[r2SCAN] monoclinic Ni3GaSi5 (space group #15): volume = 13.2 Å³ per atom
[r2SCAN] tetragonal TiGeTe(001) surface (space group #129): surface energy = 0.07 J/m²
[r2SCAN] SrCaLaTaO6 (space group P21), (100) surface: surface energy = 1.17 J/m²
[r2SCAN] orthorhombic Mo3Ge2N2 (space group #57): volume = 13.0 Å³ per atom
[r2SCAN] trigonal TiNbMo(01-11) surface (space group #156): surface energy = 2.35 J/m²
[r²SCAN+rVV10] orthorhombic Hg4SeS3(230) surface (space group #31) (remark: perhaps lowered by a distortion): surface energy = 0.27 J/m²
[r2SCAN] cubic MnAs2 (space group #205): shear modulus = 48 GPa, Young's modulus = 120 GPa
[r²SCAN+rVV10] orthorhombic CrSbSe3 (chromium antimony triselenide) (space group #62), neutral antimony monovacancy, Sb-rich growth conditions: formation energy = 2.04 eV
[r2SCAN] β-Li3N (space group P63/mmc): formation energy = -0.44 eV per atom; vs lab value: Li3N (P6/mmm): formation enthalpy -164.6 kJ/mol (298 K)
[r2SCAN] Hf3Ti3BTe2 (space group P-62m): formation energy = -0.52 eV per atom
[HSEsol] Li6Sn8SbBr24 (space group C2/c): calculated least direct gap = 1.79 eV, calculated band gap with spin-orbit coupling = 1.73 eV, density = 4.07 g/cm³, energy above competing phases = 66 meV/atom
[r2SCAN] orthorhombic Ta3Co3GaSiAs(100) surface (space group #20), non-spin-polarized: surface energy = 2.87 J/m²